Within PBE0, orthorhombic Ba₂GdInTe₅ [Cmc2₁] is found to have a theoretical smallest direct band-gap energy Eg,dir of 2.11 eV.
hexagonal La2O2S [P-3m1] was studied in HSE06+D3, where its theoretical smallest direct band-gap energy Eg,dir equals 4.51 eV.
Within r2SCANh, orthorhombic ZnSiN₂ (structure relaxed at the r²SCAN level) is found to have a theoretical smallest direct band-gap energy Eg,dir of 4.98 eV.
cubic Mg₂Ge (structure relaxed at the r²SCAN level) was studied in an optimally tuned hybrid with spin-orbit coupling, where its theoretical smallest direct band-gap energy Eg,dir equals 1.61 eV. In the lab, it shows a smallest direct gap of 1.64 eV (antifluorite, E0 transition at k = 0, tentative assignment, electroreflectance).